Calculated properties

diamond-cubic Ge (Fd-3m), complex of substitutional carbon and substitutional nitrogen, using measured cell parameters, net charge -3 / DFT-r2SCAN (remark: such values missed their lab check; one k-point can split like atoms by about 0.3 eV) / initial-state Ge 2p core-level binding energy shift relative to the pristine crystal for an atom 2.6 Å from the defect center -0.47 eV / initial-state Ge 2p core-level binding energy shift relative to the pristine crystal for an atom 2.7 Å from the defect center -0.39 eV / initial-state Ge 2p core-level binding energy shift relative to the pristine crystal for an atom 2.8 Å from the defect center -0.47 eV / initial-state Ge 2p core-level binding energy shift relative to the pristine crystal for an atom 3.0 Å from the defect center -1.00 eV / initial-state contribution to the Ge 2p XPS binding-energy shift from the pristine crystal, averaged over 2 atoms 3.3 Å from the defect centre -1.08 eV / initial-state Ge 2p core-level binding energy shift relative to the pristine crystal for an atom 3.7 Å from the defect center -0.43 eV